First-principles data

formula, space group, case, method, remark, change in unrelaxed cleavage energy per Mg atom with respect to the pristine crystal [eV], ideal cleavage strength (rigid separation) [GPa], relative change in cohesive strength (peak traction) vs. the pure crystal [%]
Ir, Fm-3m, "(111) cleavage through a layer of substitutional Mg on Ir sites, magnesium sheet concentration 3.91/nm², equivalent to 1 in every 4 primitive planar cells, neutral supercell, split at an interlayer distance of 2.22 Å", DFT-r2SCAN, not checked against measurements, 0.00, 40.4, -4.8